{"compound": "NiAl(110)/YB-terminated YB₂(11−21) interface", "method": "r²SCAN+rVV10", "work of interfacial separation per unit area [J m⁻²]": 2.98, "work of adhesion (capped at twice the metal surface energy) [J m⁻²]": 2.98, "contact angle θ [°]": 60, "equilibrium interface separation deq [Å]": 1.44}
{"compound": "interface between Al₀.₆Ca₀.₄O₁.₃ and Ge", "method": "r²SCAN with hybrid band edges", "remark": "a learned potential made the glass; this method failed its lab check", "conduction-band offset ΔEc (Al₀.₆Ca₀.₄O₁.₃ minus Ge) [eV]": 3.037, "valence-band offset ΔEv (barrier for holes from Ge into Al₀.₆Ca₀.₄O₁.₃) [eV]": 2.862}
{"compound": "CoB(210) (Pnma)/CuInS₂(110) (I-42d) stack", "method": "r²SCAN+rVV10", "shortest film–substrate distance [Å]": 2.01, "interface dipole [eV]": 0.43}
{"compound": "Ru₂Si on top of Si(110), with interfacial Sn", "method": "DFT (r2SCAN)", "specific interfacial energy [J m⁻²]": -0.15}
{"compound": "In0.125Ga0.875As0.9375P0.0625/GaAs0.875P0.125 on GaAs(001)", "method": "HSE06 + spin-orbit coupling", "conduction-band offset (GaAs₀.₈₇₅P₀.₁₂₅ minus In₀.₁₂₅Ga₀.₈₇₅As₀.₉₃₇₅P₀.₀₆₂₅) [eV]": 0.184, "valence-band offset (In₀.₁₂₅Ga₀.₈₇₅As₀.₉₃₇₅P₀.₀₆₂₅ minus GaAs₀.₈₇₅P₀.₁₂₅) [eV]": 0.062, "theoretical Eg(In₀.₁₂₅Ga₀.₈₇₅As₀.₉₃₇₅P₀.₀₆₂₅) [eV]": 1.154, "theoretical Eg(GaAs₀.₈₇₅P₀.₁₂₅) [eV]": 1.401}
{"compound": "Ti₂AlN(0001) (P6₃/mmc)/Bi(0001) (R-3m) stack", "method": "r²SCAN+rVV10", "interface separation energy [J m⁻²]": 1.72, "shortest film–substrate distance [Å]": 2.73, "work function difference (Ti₂AlN minus Bi) [eV]": 0.75}
{"compound": "Au₂O₃(010) (Fdd2)/GaP(110) (F-43m) stack", "method": "r²SCAN+rVV10", "interface separation energy [J m⁻²]": 3.02, "shortest film–substrate distance [Å]": 1.92, "interface dipole [eV]": 0.60}
{"compound": "CoRu on amorphous ZrO2", "method": "DFT (r2SCAN)", "remark": "a learned potential made the glass", "work function of the separated electrode [eV]": 4.467, "work of separation with slabs frozen at the interface geometry [J m⁻²]": 2.009}
{"compound": "HfSe₂ monolayer/VS₂ interface", "method": "r²SCAN+rVV10 with HSE06 band edges", "remark": "this method failed a lab check: a barrier's change between two contacts, against spectra", "electron Schottky barrier [eV]": 0.767, "hole Schottky barrier [eV]": 0.369}
{"compound": "film of InPO₄(011) (Cmcm) on CdP₂(100) (Pna2₁)", "method": "r²SCAN+rVV10 with HSE06 band edges", "valence-band offset (InPO₄ minus CdP₂) [eV]": -2.28, "conduction-band offset (InPO₄ minus CdP₂) [eV]": 0.14}
{"compound": "Sr(111)/diamond-structured C(110) interface", "method": "r²SCAN+rVV10", "remark": "this method failed its lab check", "work of interfacial separation per unit area [J m⁻²]": 2.85, "work of adhesion (capped at twice the metal surface energy) [J m⁻²]": 0.86, "contact angle θ [°]": 0}
{"compound": "film of LaCuOS(001) (P4/nmm) on Hg₃S₂Cl₂(100) (I2₁3)", "method": "r²SCAN+rVV10 with HSE06 band edges", "valence-band offset (LaCuOS minus Hg₃S₂Cl₂) [eV]": 1.40, "conduction-band offset (LaCuOS minus Hg₃S₂Cl₂) [eV]": 1.18}